{"compound": "otherwise H-covered Si(001)-2×1", "system": "band of the scissor of SbH2 bonded to Ge (one mode per cell) at the reacting site after the step SbH3(g) → SbH2* + H* (at the two atoms of one dimer (bare Ge and bare Ge)), 2.4 nm² cell", "method": "rev-vdW-DF2", "remark": "not checked against measurements; the product may have lower forms", "infrared intensity (per cell, field normal to the surface) [km/mol]": 0.1}
{"compound": "amorphous SiO2 with 4.1 OH per nm²", "system": "band of the symmetric C-H stretch of CH3 bonded to Si (2 modes per cell) at the reacting site after the step O-H* + O-SiMe2(NMe2)* → (O)2SiMe2* + HNMe2 (earlier: SiMe2(NMe2)2 binds at O-H and loses NMe2 as HNMe2), 1.5 nm² cell", "method": "r²SCAN+rVV10", "remark": "not checked against measurements; one small patch, and a learned potential made the glass; the product may have lower forms", "infrared intensity (per cell, field normal to the surface) [km/mol]": 0.5}